DFT results

r²SCAN+rVV10 with HSE06 band edges gives InTe [R-3m] a p type limit above valence band of -0.80 eV.
r²SCAN with HSE06 band edges predicts that CaN₆ [Fddd] (remark: only lower bounds) has a p type limit above valence band of 2.85 eV and a n type limit below conduction band of -0.15 eV.
r²SCAN with HSE06 band edges predicts that hexagonal Al₂BaO₄ [P6₃] (remark: only lower bounds) has a p type limit above valence band of 0.92 eV and a n type limit below conduction band of 0.18 eV.
r²SCAN with HSE06 band edges gives NbO₂ [P2₁/c] a p type limit above valence band of 0.42 eV and a n type limit below conduction band of -0.46 eV.
r²SCAN+rVV10 with HSE06 band edges gives BiSiSe3 [R-3] a p type limit above valence band of -0.23 eV and a n type limit below conduction band of 0.26 eV.
r²SCAN with HSE06 band edges predicts that monoclinic fergusonite NbLuO₄ (remark: only lower bounds) has a p type limit above valence band of 1.34 eV.
r²SCAN+rVV10 with HSE06 band edges gives Cd₂AsCl₂ [P2₁/c] a p type limit above valence band of 0.16 eV.
r²SCAN with HSE06 band edges predicts that double perovskite Ca₂NaIO₆ (remark: only lower bounds) has a p type limit above valence band of 2.20 eV.
r²SCAN with HSE06 band edges gives Rh₂ZnO₄ spinel a p type limit above valence band of -1.08 eV and a n type limit below conduction band of 1.00 eV.
r²SCAN+rVV10 with HSE06 band edges predicts that Sr3Te2S [I4/mmm] has a p type limit above valence band of -0.27 eV and a n type limit below conduction band of -1.14 eV.
r²SCAN with HSE06 band edges gives 2H-AlAgO₂ a p type limit above valence band of -0.63 eV and a n type limit below conduction band of 0.56 eV.
r²SCAN with HSE06 band edges predicts that TaON [C2/m] has a p type limit above valence band of 2.48 eV and a n type limit below conduction band of 0.36 eV.